Simulation summary

We ran SevenNet-l3i5 (machine-learned potential) on Cr3Ti2Sc in P4/mmm, #123 (ε_biax = +2.4% in the (001) plane) and found that its cell volume per atom is 15.3 Å³/atom.